First-principles data

| formula | space group | system | functional | remark | result |
|---|---|---|---|---|---|
| ZnWO4 | P2/c | +2% axial strain along [010] at fixed cross-section | SevenNet-l3i5+D3(BJ) (machine-learned potential) | - | elastic strain energy 2.755 meV/atom; longitudinal stress in uniaxial tension (+) or compression (−) 3.789 GPa |
| Fe2Co3Ni3 | Pmmm | +1.5% biaxial strain parallel to (001) | MEAM (force field) | - | elastic strain energy 3.700 meV/atom; average in-plane normal stress (+ tensile, − compressive) 3.377 GPa |
| PdTe2 | P-3m1 | +2% biaxial strain parallel to (0001) | MACE-MPA-0 (machine-learned potential) | - | elastic strain energy 6.123 meV/atom; average in-plane normal stress (+ tensile, − compressive) 1.908 GPa |
| ordered InSe0.5S0.5 | Pmn21 | -1.6% biaxial strain parallel to (001) | MACE-MPA-0 (machine-learned potential) | - | elastic strain energy 1.794 meV/atom; average in-plane normal stress (+ tensile, − compressive) -0.693 GPa |
| GaSBr | Pmmn | under uniaxial strain of -3.6% in the [010] direction | LDA | - | elastic strain energy 6.502 meV/atom; longitudinal stress in uniaxial tension (+) or compression (−) -2.614 GPa |
| CoNiCu | C2 | -1.5% biaxial strain parallel to (010) | EAM (force field) | - | elastic strain energy 5.084 meV/atom; average in-plane normal stress (+ tensile, − compressive) -4.910 GPa |
| zinc-blende InSb | F-43m | under uniaxial strain of +1% in the [111] direction | PET-MAD-S 1.6 (machine-learned potential) | - | elastic strain energy 0.859 meV/atom; longitudinal stress in uniaxial tension (+) or compression (−) 0.741 GPa |
| Sn2GeSi3N8 | Pm | +2.4% biaxial strain in the (001) plane | PBEsol | - | elastic strain energy 10.48 meV/atom; average in-plane normal stress (+ tensile, − compressive) 5.670 GPa |
| CdS | P3m1 | +3% biaxial strain in the (0001) plane, other dimensions held | PET-OMat-S (machine-learned potential) | - | elastic strain energy 16.99 meV/atom; average in-plane normal stress (+ tensile, − compressive) 3.236 GPa |
| ordered Cd0.5Zn0.5S | P3m1 | -1.2% biaxial strain parallel to (0001) | AM05 | - | elastic strain energy 2.676 meV/atom; average in-plane normal stress (+ tensile, − compressive) -1.364 GPa |
| Bi4PO4I | C2/m | +2% (010) biaxial strain, out-of-plane dimension fixed | SevenNet-l3i5 (machine-learned potential) | - | elastic strain energy 4.854 meV/atom; average in-plane normal stress (+ tensile, − compressive) 1.767 GPa |
| ZrVWC2 | R3m | +1.2% biaxial strain parallel to (0001) | PBEsol | - | elastic strain energy 4.236 meV/atom; average in-plane normal stress (+ tensile, − compressive) 4.736 GPa |
| In3Al2As5 | Cm | -1.5% biaxial strain in the (100) plane | PBE | - | elastic strain energy 4.310 meV/atom; average in-plane normal stress (+ tensile, − compressive) -1.719 GPa |
| CoNiGeSi | Pm | under uniaxial strain of -1.6% in the [100] direction | MACE-MPA-0 (machine-learned potential) | - | elastic strain energy 1.811 meV/atom; longitudinal stress in uniaxial tension (+) or compression (−) -2.944 GPa |
| MgBi2TiO6 | R3 | -1.6% biaxial strain parallel to (0001) | PET-OMat-S (machine-learned potential) | - | elastic strain energy 6.085 meV/atom; average in-plane normal stress (+ tensile, − compressive) -4.759 GPa |
| ordered Mg0.75Cd0.25O | Pm-3m | +2% biaxial strain parallel to (110) | WC | - | elastic strain energy 8.193 meV/atom; average in-plane normal stress (+ tensile, − compressive) 5.918 GPa |
| AlTaO4 | Cmmm | shear strain of +1.8% between the [100] and [001] directions | PBE | - | elastic strain energy 1.118 meV/atom; shear stress component 1.877 GPa |
| Li2H2SeO5 | P21 | -0.8% uniaxial strain along [001] | MACE-MPA-0 (machine-learned potential) | - | elastic strain energy 0.098 meV/atom; longitudinal stress in uniaxial tension (+) or compression (−) -0.318 GPa |
| NbAs | I41md | +1% biaxial strain parallel to (110) | LDA | - | elastic strain energy 4.279 meV/atom; average in-plane normal stress (+ tensile, − compressive) 3.970 GPa |
| RuPt | P4/mmm | -1.6% biaxial strain parallel to (001) | LDA | doubtful | elastic strain energy 11.00 meV/atom |
| TiWAl6 | C2/m | under uniaxial strain of +3% in the [010] direction | EAM (force field) | doubtful: it relaxed to a cell whose proportions differ from the given one's by over 8% | elastic strain energy 1.939 meV/atom; longitudinal stress in uniaxial tension (+) or compression (−) 1.131 GPa |
| pseudobrookite MgTi2O5 | - | shear strain of +2.25% between the [010] and [001] directions | CHGNet 0.3.0 (machine-learned potential) | - | elastic strain energy 1.001 meV/atom; shear stress component 1.237 GPa |
| ordered ZnS0.5Se0.5 | R3m | under uniaxial strain of +1.6% in the [0001] direction | PBEsol | - | elastic strain energy 1.660 meV/atom; longitudinal stress in uniaxial tension (+) or compression (−) 1.730 GPa |
| 39R-SiC | R3m | +3% biaxial strain in the (11-20) plane | PBEsol | - | elastic strain energy 30.08 meV/atom; average in-plane normal stress (+ tensile, − compressive) 15.14 GPa |
| NbP | I41md | -3% biaxial strain in the (110) plane | r2SCAN | - | elastic strain energy 43.52 meV/atom; average in-plane normal stress (+ tensile, − compressive) -15.11 GPa |
| ordered Ba0.5Sr0.5TiO3 | Fm-3m | -1.2% biaxial strain parallel to (001) | PBEsol | - | elastic strain energy 4.313 meV/atom; average in-plane normal stress (+ tensile, − compressive) -4.722 GPa |
| full-Heusler NbFe2Al | Fm-3m | -0.75% biaxial strain in the (001) plane | PBE | - | elastic strain energy 2.193 meV/atom; average in-plane normal stress (+ tensile, − compressive) -3.311 GPa |
| FePtNi6 | Pmm2 | -1% biaxial strain parallel to (010) | MACE-MPA-0 (machine-learned potential) | - | elastic strain energy 2.436 meV/atom; average in-plane normal stress (+ tensile, − compressive) -3.315 GPa |
| ordered In0.75Al0.25N | Pm | under uniaxial strain of -1% in the [100] direction | PET-OMAD-S (machine-learned potential) | - | elastic strain energy 0.943 meV/atom; longitudinal stress in uniaxial tension (+) or compression (−) -2.137 GPa |
| δ-MoN | P63mc | under uniaxial strain of +1% in the [0001] direction | PBE | doubtful | elastic strain energy 1.739 meV/atom |
| ZrSe2 | P-3m1 | under uniaxial strain of +2% in the [1-100] direction | GFN1-xTB (tight binding) | doubtful: it relaxed to a cell whose proportions differ from the given one's by over 8% | elastic strain energy 2.136 meV/atom; longitudinal stress in uniaxial tension (+) or compression (−) 1.416 GPa |
| elpasolite Cs2LiLaCl6 | Fm-3m | shear strain of +2.25% between the [001] and [110] directions | r2SCAN | - | elastic strain energy 0.553 meV/atom; shear stress component 0.255 GPa |